Relaxed structures from a DFT study of Hf on Y's site next to interstitial H in Y2O3 (Ia-3)

They can include metastable forms, forms that only their symmetry keeps from distorting, and reference structures, such as a clean host or a free molecule. Many lattices were held, and may come from another functional. Learned potentials proposed many of the starting structures, and made any amorphous part.

A supercell with the defect (1 H, 1 Hf, 48 O and 31 Y atoms), relaxed in r2SCAN:
81
Lattice="0 10.6089 0 0 0 -10.6089 -10.6089 0 0" pbc="T T T"
Y -2.652 2.318 -10.583
Y -7.962 3.014 -10.601
Y -5.29 5.306 -10.594
Y -5.299 10.604 -10.607
Y -0.001 10.589 -10.598
O -9.228 6.609 -9.705
O -6.812 1.383 -9.572
O -3.812 3.939 -9.558
O -1.512 9.18 -9.565
O -9.691 3.895 -9.311
O -1.337 6.157 -9.31
O -1.039 1.469 -9.238
O -4.208 6.818 -9.221
O -6.365 9.103 -9.245
O -3.926 1.057 -9.117
O -6.709 4.26 -9.12
O -9.251 9.517 -9.105
Y -5.296 2.665 -8.295
Y -0.104 7.878 -8.255
Y -2.298 0.003 -7.951
Y -8.315 5.32 -7.972
Y -7.627 10.596 -7.961
Y -2.94 5.368 -7.875
Y -0.019 2.648 -7.619
Y -5.31 7.952 -7.609
O -9.226 1.067 -6.808
O -1.399 4.167 -6.8
O -6.696 6.331 -6.819
H -1.46 6.753 -6.799
O -3.906 9.548 -6.819
O -6.343 1.495 -6.688
O -4.259 3.824 -6.672
O -9.474 6.83 -6.74
O -0.98 9.233 -6.705
O -9.134 3.954 -6.404
O -6.788 9.234 -6.358
O -1.498 1.385 -6.343
O -3.937 6.69 -6.293
Y -0.108 5.415 -5.42
Y -2.579 8.235 -5.392
Y -10.602 0.025 -5.298
Y -7.959 2.331 -5.324
Y -2.659 2.985 -5.292
Y -5.331 5.294 -5.297
Y -7.946 7.619 -5.315
Y -5.284 10.593 -5.31
O -3.813 1.37 -4.251
O -9.097 9.243 -4.251
O -6.832 3.927 -4.235
O -1.519 6.694 -4.144
O -9.546 1.53 -3.916
O -1.049 3.829 -3.917
O -9.251 6.353 -3.865
O -6.369 6.795 -3.912
O -4.24 9.099 -3.944
O -6.677 1.042 -3.824
O -3.935 4.251 -3.78
O -1.355 9.556 -3.818
Y -5.317 2.644 -2.986
Y -10.581 7.957 -2.998
Y -8.29 0.017 -2.657
Y -7.635 5.334 -2.658
Y -2.983 10.595 -2.674
Y -2.287 5.278 -2.643
Y -10.598 2.666 -2.306
Y -5.287 7.96 -2.324
O -1.371 1.076 -1.505
O -3.897 6.34 -1.487
O -6.679 9.562 -1.498
O -4.254 1.501 -1.369
O -6.384 3.814 -1.37
O -9.288 4.377 -1.42
O -9.565 9.136 -1.382
O -0.892 6.697 -1.331
O -3.791 9.22 -1.052
O -9.117 1.408 -1.038
O -6.784 6.685 -1.035
O -1.391 3.974 -0.933
Hf -10.607 5.299 -0.018
Y -2.639 7.577 -0.027
Y -7.976 8.297 -0.011

A supercell with the defect (1 H, 1 Hf, 48 O and 31 Y atoms), relaxed in HSE06:
81
Lattice="0 10.6089 0 0 0 -10.6089 -10.6089 0 0" pbc="T T T"
Y -2.652 2.312 -10.584
Y -7.958 3.017 -10.601
Y -5.289 5.305 -10.595
Y -0.001 10.589 -10.597
O -9.233 6.614 -9.701
O -6.808 1.385 -9.568
O -3.815 3.934 -9.562
O -1.509 9.176 -9.562
O -9.685 3.901 -9.306
O -1.337 6.158 -9.31
O -1.041 1.466 -9.236
O -4.209 6.815 -9.224
O -6.366 9.109 -9.244
O -3.925 1.057 -9.121
O -6.709 4.26 -9.122
O -9.248 9.521 -9.109
Y -5.295 2.665 -8.298
Y -0.104 7.881 -8.254
Y -8.318 5.319 -7.968
Y -7.623 10.598 -7.96
Y -2.298 0.002 -7.95
Y -2.942 5.366 -7.876
Y -0.021 2.648 -7.614
Y -5.311 7.954 -7.607
O -9.226 1.067 -6.804
O -1.399 4.167 -6.796
O -6.698 6.335 -6.816
H -1.462 6.753 -6.799
O -3.908 9.548 -6.817
O -6.346 1.496 -6.687
O -4.255 3.825 -6.672
O -9.475 6.828 -6.74
O -0.992 9.235 -6.703
O -9.137 3.952 -6.406
O -6.785 9.235 -6.359
O -1.495 1.386 -6.344
O -3.939 6.689 -6.303
Y -0.108 5.415 -5.421
Y -2.583 8.234 -5.393
Y -10.605 0.023 -5.299
Y -7.96 2.328 -5.322
Y -2.658 2.987 -5.292
Y -5.329 5.295 -5.3
Y -7.946 7.616 -5.315
Y -5.286 10.594 -5.309
O -3.817 1.37 -4.252
O -9.101 9.242 -4.252
O -6.828 3.928 -4.237
O -1.515 6.692 -4.145
O -9.547 1.526 -3.916
O -1.053 3.83 -3.914
O -9.246 6.357 -3.866
O -6.367 6.793 -3.913
O -4.244 9.103 -3.941
O -6.68 1.045 -3.825
O -3.933 4.25 -3.784
O -1.358 9.552 -3.82
Y -5.316 2.645 -2.991
Y -10.58 7.956 -3.002
Y -8.294 0.016 -2.658
Y -7.629 5.335 -2.659
Y -2.987 10.593 -2.675
Y -2.282 5.279 -2.646
Y -10.598 2.663 -2.301
Y -5.287 7.96 -2.319
O -1.372 1.075 -1.503
O -3.894 6.342 -1.486
O -6.681 9.562 -1.495
O -4.253 1.497 -1.371
O -6.382 3.816 -1.371
O -9.281 4.373 -1.413
O -9.563 9.137 -1.382
O -0.892 6.69 -1.333
O -3.794 9.219 -1.053
O -9.12 1.408 -1.04
O -6.783 6.686 -1.036
O -1.383 3.97 -0.936
Hf -10.605 5.3 -0.017
Y -2.642 7.574 -0.025
Y -7.975 8.302 -0.011
Y -5.3 10.605 0.001

A supercell with the defect (1 H, 1 Hf, 48 O and 31 Y atoms), relaxed in PBEsol:
81
Lattice="0 10.6089 0 0 0 -10.6089 -10.6089 0 0" pbc="T T T"
Y -2.654 2.309 -10.584
Y -7.96 3.02 -10.604
Y -5.289 5.305 -10.595
Y -0.001 10.589 -10.596
O -9.229 6.613 -9.696
O -6.804 1.388 -9.569
O -3.818 3.935 -9.561
O -1.505 9.178 -9.562
O -9.683 3.896 -9.309
O -1.339 6.167 -9.306
O -1.043 1.465 -9.235
O -4.207 6.811 -9.222
O -6.366 9.114 -9.242
O -3.924 1.059 -9.124
O -6.708 4.259 -9.127
O -9.247 9.518 -9.112
Y -5.295 2.666 -8.302
Y -0.103 7.876 -8.259
Y -2.295 0.002 -7.951
Y -8.319 5.316 -7.97
Y -7.62 10.599 -7.961
Y -2.944 5.368 -7.873
Y -0.019 2.646 -7.612
Y -5.31 7.954 -7.604
O -9.225 1.067 -6.8
O -1.4 4.166 -6.793
O -6.697 6.334 -6.811
H -1.455 6.747 -6.789
O -3.906 9.547 -6.812
O -6.347 1.491 -6.689
O -4.253 3.83 -6.674
O -9.474 6.821 -6.739
O -0.99 9.23 -6.706
O -9.139 3.951 -6.41
O -6.783 9.232 -6.36
O -1.491 1.385 -6.345
O -3.935 6.691 -6.303
Y -0.108 5.417 -5.421
Y -2.578 8.238 -5.393
Y -10.604 0.022 -5.299
Y -7.959 2.324 -5.322
Y -2.658 2.99 -5.292
Y -5.328 5.295 -5.299
Y -7.946 7.613 -5.314
Y -5.286 10.593 -5.309
O -3.822 1.372 -4.251
O -9.105 9.242 -4.251
O -6.823 3.927 -4.235
O -1.509 6.694 -4.144
O -9.546 1.521 -3.914
O -1.054 3.833 -3.914
O -9.246 6.36 -3.865
O -6.368 6.79 -3.913
O -4.243 9.107 -3.939
O -6.682 1.046 -3.829
O -3.931 4.249 -3.789
O -1.36 9.552 -3.826
Y -5.317 2.645 -2.994
Y -10.58 7.958 -3.004
Y -8.298 0.017 -2.657
Y -7.626 5.335 -2.66
Y -2.992 10.594 -2.675
Y -2.281 5.281 -2.645
Y -10.601 2.663 -2.299
Y -5.289 7.961 -2.316
O -1.374 1.077 -1.499
O -3.896 6.343 -1.484
O -6.684 9.561 -1.49
O -4.253 1.493 -1.374
O -6.386 3.821 -1.373
O -9.284 4.37 -1.42
O -9.562 9.139 -1.382
O -0.9 6.696 -1.333
O -3.8 9.218 -1.053
O -9.125 1.409 -1.041
O -6.781 6.688 -1.037
O -1.39 3.971 -0.938
Hf -10.605 5.3 -0.018
Y -2.642 7.573 -0.024
Y -7.974 8.305 -0.01
Y -5.301 10.606 0.001

A supercell with the defect (1 H, 1 Hf, 48 O and 31 Y atoms), relaxed in RPBE:
81
Lattice="0 10.6089 0 0 0 -10.6089 -10.6089 0 0" pbc="T T T"
Y -2.654 2.317 -10.584
Y -7.958 3.01 -10.602
Y -5.289 5.305 -10.594
Y -5.299 10.604 -10.607
Y -0.001 10.588 -10.597
O -9.213 6.608 -9.702
O -6.817 1.379 -9.575
O -3.803 3.942 -9.563
O -1.518 9.184 -9.569
O -9.686 3.879 -9.313
O -1.337 6.157 -9.298
O -1.035 1.477 -9.241
O -4.214 6.826 -9.225
O -6.36 9.099 -9.247
O -3.928 1.052 -9.111
O -6.703 4.263 -9.114
O -9.254 9.521 -9.097
Y -5.294 2.666 -8.295
Y -0.106 7.877 -8.253
Y -2.299 0.004 -7.952
Y -8.312 5.318 -7.97
Y -7.628 10.596 -7.961
Y -2.941 5.371 -7.872
Y -0.017 2.646 -7.619
Y -5.311 7.954 -7.609
O -9.228 1.062 -6.813
O -1.398 4.167 -6.809
O -6.692 6.326 -6.824
H -1.457 6.749 -6.791
O -3.91 9.555 -6.826
O -6.339 1.504 -6.684
O -4.262 3.818 -6.669
O -9.473 6.837 -6.737
O -0.978 9.227 -6.703
O -9.13 3.957 -6.4
O -6.795 9.238 -6.353
O -1.503 1.381 -6.337
O -3.931 6.689 -6.29
Y -0.111 5.419 -5.424
Y -2.578 8.235 -5.394
Y -10.602 0.025 -5.296
Y -7.959 2.333 -5.324
Y -2.658 2.984 -5.292
Y -5.331 5.293 -5.297
Y -7.945 7.62 -5.312
Y -5.285 10.594 -5.31
O -3.809 1.368 -4.256
O -9.091 9.246 -4.257
O -6.838 3.931 -4.239
O -1.526 6.693 -4.145
O -9.55 1.536 -3.92
O -1.045 3.824 -3.923
O -9.253 6.348 -3.857
O -6.363 6.802 -3.915
O -4.245 9.092 -3.946
O -6.676 1.038 -3.817
O -3.938 4.254 -3.775
O -1.354 9.561 -3.812
Y -5.318 2.643 -2.986
Y -10.581 7.958 -2.999
Y -8.29 0.016 -2.656
Y -7.634 5.335 -2.659
Y -2.984 10.594 -2.675
Y -2.29 5.277 -2.645
Y -10.6 2.663 -2.309
Y -5.287 7.961 -2.323
O -1.369 1.07 -1.512
O -3.902 6.337 -1.496
O -6.677 9.567 -1.503
O -4.26 1.507 -1.367
O -6.378 3.808 -1.368
O -9.288 4.372 -1.436
O -9.568 9.127 -1.378
O -0.894 6.712 -1.329
O -9.113 1.402 -1.035
O -6.793 6.683 -1.029
O -3.786 9.224 -1.047
O -1.405 3.973 -0.937
Hf -10.604 5.298 -0.02
Y -2.642 7.58 -0.028
Y -7.974 8.298 -0.009
